Si-Si oxidation in the SiF₃-SiH(SiH₃)₂ silicon cluster model by H₂O₂(aq), multistep oxidation in 1 M etchant with 3 extra explicit solvent waters
functional: ωB97M-V/SMD//B3LYP-D4
remark: this method missed its lab check
electronic energy of the pre-reaction complex with respect to the separated reactants: -28.7 kJ/mol
ΔE_el(separated reactants → TS1, Si–O formation + H transfer): -19.9 kJ/mol
electronic energy of the adduct intermediate relative to the separated reactants: -33.6 kJ/mol
ΔE_TS2 vs. isolated reactants, Si-O formation + Si-Si scission + O-O scission + H transfer: -0.8 kJ/mol
electronic energy ΔE of the product complex referenced to the free reactants: -571.0 kJ/mol

H₃PO₄-mediated Si–O bond scission in the SiO₂ model cluster SiF₃-OSiH₃ in water, 6 additional explicit H₂O, etchant at 1 mol L⁻¹, associative reaction path
functional: ωB97M-V/SMD//B3LYP-D4
remark: this method missed its lab check
electronic energy of the pre-reaction complex with respect to the separated reactants: -34.5 kJ/mol
electronic energy of transition state 1 (silicon–oxygen bond formation) referenced to the infinitely separated reactants: -31.5 kJ/mol
electronic energy of INT1 (adduct) relative to the isolated reactants: -65.1 kJ/mol
E_elec of the Si–O bond-forming transition state TS2 relative to the sum of the isolated reactant energies: -45.7 kJ/mol
electronic energy of the adduct intermediate IM2 with respect to the separated reactants: -71.4 kJ/mol
electronic energy of TS3 (3 H transfers) relative to the separated reactants: -44.9 kJ/mol

aqueous-phase F⁻ plus NH₄⁺ step cleaving the Ge-Ge bond of Ge(GeH₃)₂(OH)-GeH₃ (cluster representation of germanium), 3 extra explicit H2O, [preassociated etchant] = 1 M, direct route, no adduct
functional: ωB97M-V/SMD//B3LYP-D4
remark: this method missed its lab check
electronic energy of the pre-reaction complex with respect to the separated reactants: -46.9 kJ/mol
intermediate's electronic energy (after bond scission and attachment of a new group to the center) referenced to the reactants at infinite separation: 50.2 kJ/mol
relative electronic energy of TS2 (H transfer, separated reactants as zero): 81.2 kJ/mol
electronic energy ΔE of the product complex referenced to the free reactants: -9.8 kJ/mol

aqueous oxidation of the Si-Si bond of SiH2-SiH2 in the ring SiH2(SiH2)4 (a cluster model of amorphous silicon) by H2O2, multistep oxidation in 1 M etchant with 3 extra explicit solvent waters
functional: ωB97M-V/SMD//B3LYP-D4
remark: this method missed its lab check
electronic energy of the pre-reaction complex with respect to the separated reactants: -28.6 kJ/mol
E_el(TS1) − E_el(separated reactants) for Si–O bond formation with 2 H transfers: 48.2 kJ/mol
electronic energy of the adduct intermediate relative to the separated reactants: 45.4 kJ/mol
ΔE_TS2 vs. isolated reactants, Si-O formation + Si-Si scission + O-O scission + H transfer: 79.1 kJ/mol
electronic energy ΔE of the product complex referenced to the free reactants: -525.3 kJ/mol

Si-Si oxidation in the Si(SiH₃)₃-SiH₃ silicon cluster model by H₂SO₅(aq), one-step oxidation by 1 molar preassociated etchant with 3 added explicit waters
functional: ωB97M-V/SMD//B3LYP-D4
remark: this method missed its lab check
electronic energy of the pre-reaction complex with respect to the separated reactants: -24.0 kJ/mol
electronic energy of the transition state relative to the separated reactants (2 Si-O bonds form, Si-Si breaks, O-O breaks and 2 H transfers): 82.4 kJ/mol
electronic energy ΔE of the product complex referenced to the free reactants: -505.2 kJ/mol

reaction Si(CH₂SiH₃)(OH)₂-NHSiH₃ + HO₂⁻ (aq, Si-N cleavage, anion O-O bond kept, SiCN cluster model), 3 additional explicit H₂O, etchant at 1 mol L⁻¹, associative reaction path
functional: ωB97M-V/SMD//B3LYP-D4
remark: this method missed its lab check
electronic energy of the pre-reaction complex with respect to the separated reactants: -67.6 kJ/mol
electronic energy of transition state 1 (silicon–oxygen bond formation) referenced to the infinitely separated reactants: -38.4 kJ/mol
electronic energy of INT1 (adduct) relative to the isolated reactants: -56.0 kJ/mol
relative electronic energy of TS2 (H transfer, separated reactants as zero): -15.8 kJ/mol
electronic energy of the adduct intermediate IM2 with respect to the separated reactants: -47.9 kJ/mol
electronic energy change from the separated reactants to the third transition state, in which the Si–N bond is cleaved and H is transferred: -26.0 kJ/mol

Ge–Ge scission by F⁻ in aqueous media (germanium modeled as the Ge(GeH₃)(OH)₂–GeH₃ cluster), 2 additional explicit H₂O, etchant at 1 mol L⁻¹, associative reaction path
functional: ωB97M-V/SMD//B3LYP-D4
remark: this method missed its lab check
electronic energy of the pre-reaction complex with respect to the separated reactants: -50.6 kJ/mol
electronic energy of transition state 1 (germanium–fluorine bond formation) referenced to the infinitely separated reactants: -23.4 kJ/mol
electronic energy of INT1 (adduct) relative to the isolated reactants: -33.6 kJ/mol
ΔE_el(TS2, Ge–Ge cleavage) vs. separated reactants: 27.0 kJ/mol
electronic energy of the second intermediate (bond cleaved, new group on the central atom) relative to the separated reactants: 27.9 kJ/mol
E_elec(TS3, H transfer) − ΣE_elec(isolated reactants): 62.0 kJ/mol

reaction of AlF₂(H₂O)–NHAl(OH)₂(H₂O) (model compound for AlN) with HF and the H₃O⁺ ion that cleaves the Al–N linkage in water, 3 additional explicit water molecules, 1 M preassociated etchant, incoming ligand binds to the metal first
functional: ωB97M-V/SMD//B3LYP-D4
remark: this method missed its lab check; includes the metal's uptake of water; the metal may hold too few waters; forms with a further bridge, which can be much lower, were left out
electronic energy of the pre-reaction complex with respect to the separated reactants: -145.2 kJ/mol
ΔE_el(separated reactants → TS1, Al–F formation + H transfer): -135.9 kJ/mol
ΔE_el of the intermediate vs. separated reactants (scissile bond intact, new non-aqua ligand on the metal): -182.7 kJ/mol
electronic energy change from the isolated reactants to transition state 2 (Al-N bond dissociation): -114.4 kJ/mol
electronic energy ΔE of the product complex referenced to the free reactants: -237.2 kJ/mol

the aqueous cleavage of the Mo-O bond of MoO2(OH)-OMoO2OH (a cluster model of MoO3) by HF, 3 further explicit waters, etchant at 1 mol/L, a path on which the metal first binds the new group
functional: ωB97M-V/SMD//B3LYP-D4
remark: this method missed its lab check; includes the metal's uptake of water; the metal may hold too few waters; forms with a further bridge, which can be much lower, were left out
electronic energy of the pre-reaction complex with respect to the separated reactants: -63.6 kJ/mol
ΔE_el(separated reactants → TS1, Mo–F formation + H transfer): -46.3 kJ/mol
ΔE(TS2, Mo–O cleavage + H transfer) vs. separated reactants: -51.3 kJ/mol
electronic energy ΔE of the product complex referenced to the free reactants: -72.3 kJ/mol

H₂F₃⁻-mediated Si–N bond breaking in the Si(NHSiH₃)₂(NH₂)-NH₂ cluster model of silicon nitride in water, 3 additional explicit H₂O, etchant at 1 mol L⁻¹, associative reaction path
functional: ωB97M-V/SMD//B3LYP-D4
remark: this method missed its lab check
electronic energy of the pre-reaction complex with respect to the separated reactants: -71.5 kJ/mol
electronic energy of transition state 1 (silicon–fluorine bond formation) referenced to the infinitely separated reactants: -63.6 kJ/mol
electronic energy of the adduct intermediate relative to the separated reactants: -129.6 kJ/mol
electronic energy change from the isolated reactants to transition state 2 (Si-N bond dissociation): -85.2 kJ/mol
electronic energy ΔE of the product complex referenced to the free reactants: -185.7 kJ/mol

cleavage of the Si–O bond of SiF₃-OH by H₃PO₄ in the presence of H₃O⁺ in water, 3 more waters included explicitly, 1 mol dm⁻³ etchant with its components already associated, proceeds associatively
functional: ωB97M-V/SMD//B3LYP-D4
remark: this method missed its lab check
electronic energy of the pre-reaction complex with respect to the separated reactants: -38.8 kJ/mol
electronic energy of transition state 1 (silicon–oxygen bond formation) referenced to the infinitely separated reactants: -33.7 kJ/mol
electronic energy of INT1 (adduct) relative to the isolated reactants: -59.2 kJ/mol
relative electronic energy of TS2 (H transfer, separated reactants as zero): -31.2 kJ/mol
electronic energy of the adduct intermediate IM2 with respect to the separated reactants: -35.8 kJ/mol
electronic energy change from the separated reactants to the third transition state, in which the Si–O bond is cleaved and H is transferred: -18.7 kJ/mol

the aqueous cleavage of the Si-O bond of SiF3-OSi(OH)3 (a cluster model of SiO2) by F⁻, 1 further explicit water, etchant at 1 mol/L, associative path
functional: ωB97M-V/SMD//B3LYP-D4
remark: this method missed its lab check; with so few waters the separated reactants lie too high, so the etchant seems too reactive
electronic energy of the pre-reaction complex with respect to the separated reactants: -73.0 kJ/mol
electronic energy of transition state 1 (silicon–fluorine bond formation) referenced to the infinitely separated reactants: -75.5 kJ/mol
electronic energy of INT1 (adduct) relative to the isolated reactants: -132.1 kJ/mol
E_elec of the Si–O bond-forming transition state TS2 relative to the sum of the isolated reactant energies: -114.0 kJ/mol
electronic energy of the adduct intermediate IM2 with respect to the separated reactants: -131.5 kJ/mol
electronic energy change from the separated reactants to the third transition state, in which the Si–O bond is cleaved and H is transferred: -60.8 kJ/mol